Simulation summary

r2SCAN with HSE06 band edges gives interstitial H in C40 CrSi2 (space group P6222) a 0–0 transition energy for hole capture starting from charge state 0 of 0.94 eV, a Franck-Condon shift dFC for capture of a hole by a center of charge 0 of 0.17 eV, an emission peak energy for radiative hole capture in charge state 0 of 0.77 eV and an emission FWHM at 300 K for hole capture in charge state 0 of 0.25 eV.